{"formula": "Mg2Zn4Sb3As", "sg": "Cm, No. 8", "xc": "DFT-LDA", "remark": "doubtful: it includes the strain energy of another functional's geometry", "mixing enthalpy with respect to P-3m1 MgZn2As2 and P-3m1 MgZn2Sb2 [meV/atom]": 14.09}
{"formula": "ordered Ta0.5Nb0.5N", "sg": "P-6, No. 174", "xc": "PET-OMat-S (machine-learned potential)", "minimum optical phonon frequency ω_min at the Γ point (imaginary modes negative) [cm-1]": 164.7}
{"formula": "GaAl2P3 (gallium aluminum phosphide)", "sg": "P3m1, No. 156", "xc": "DD-PBE0", "computed direct band gap [eV]": 2.820}
{"formula": "Rb4Li2BiSb (rubidium lithium bismuth antimonide)", "sg": "Amm2, No. 38", "case": "-1.5% axial strain in the [001] direction", "xc": "HSE12", "minimum optical phonon frequency ω_min at the Γ point (imaginary modes negative) [cm-1]": 41.41}
{"formula": "rock-salt zirconium nitride", "sg": "Fm-3m, No. 225", "case": "-1.6% isotropic strain within the (110) plane", "xc": "OFR2", "mean density of states in a window of roughly ±0.2 eV centred on E_F [states/eV per atom]": 0.323, "average band velocity magnitude at E_F [10⁵ m/s]": 10.21, "strain energy E_s [meV/atom]": 9.616, "average of the two in-plane principal stresses (tension taken as positive) [GPa]": -8.387}
{"formula": "MgTe (magnesium telluride)", "sg": "R-3m, No. 166", "case": "uniaxial strain ∥ [11-20]: -3%, transverse dimensions constant", "xc": "r2SCAN+D4", "strain energy E_s [meV/atom]": 5.408, "applied uniaxial stress (σ > 0 for tension) [GPa]": -1.748}
{"formula": "GaAlB2Sb4", "sg": "Pmm2, No. 25", "case": "+3% isotropic strain within the (001) plane", "xc": "r2SCAN meta-GGA", "largest Sb–ligand distance in the first coordination shell [Å]": 2.630, "strain perpendicular to the (001) plane [%]": -2.094}
{"formula": "Ta2VFe3", "sg": "R-3m", "xc": "r2SCAN-L", "remark": "doubtful", "total magnetic moment per atom [μ_B/atom]": 0.71}